When MgCd2ZnSe4 (space group Pmm2) is calculated with DFT-LDA (remark: doubtful: it includes the strain energy of another functional's geometry), the formation energy is -0.72 eV/atom.